1. PdW18S35 in P3m1: vdW-DF3-opt2 energy of formation -0.86 eV/atom
2. Hg3ZnS4 in I-42m: r²SCAN energy of formation -0.40 eV/atom
3. RbHf9N10 in P-3m1: r²SCAN energy of formation -1.78 eV/atom
4. KNd2CuS4 in Cmcm: r²SCAN energy of formation -1.89 eV/atom